Ru(dmbd)(CO)$_3$/O$_2$ thermal ALD process for Ru on Ru(10$\bar{1}$1), doses: 10 Pa for 2 s then 100 Pa for 10 s, with 5 s purges, dmbd: 2,3-dimethylbutadiene by a mean-field microkinetic model on RPBE//rev-vdW-DF2 (worse than guessing on published processes) (remark: this model missed its lab check; the precursor already loosens a ligand as it lands; the model has no sink for the precursor's carbon, so any that stays limits growth; saturation is unsure, as dense layers rebuild the surface; self-limited growth) -> net Ru growth per cycle (200 °C) 2.7 atoms/nm², net Ru growth per cycle (300 °C) 1.8 atoms/nm², net Ru growth per cycle (400 °C) 0.62 atoms/nm²